Simulation summary

We ran HSE06 on a HfCuGe<sub>2</sub>(100) slab in P4/nmm (thickness t = 5.6 Å) and found that its average DOS within approximately ±0.2 eV of the Fermi level is 0.484 states/eV per atom.